Computed values

formula & symmetry & functional & remark & result \\
\hline
rhombohedral SrAl$_{2}$HfO$_{6}$ (strontium aluminum hafnium oxide) & No. 155 & DFT-PBE & - & volume 10.5 Å3/atom \\
monoclinic InAlO$_{3}$ (indium aluminum oxide) & No. 12 & rSCAN & doubtful & directionally averaged hole effective mass (harmonic mean) 1.032 m_e \\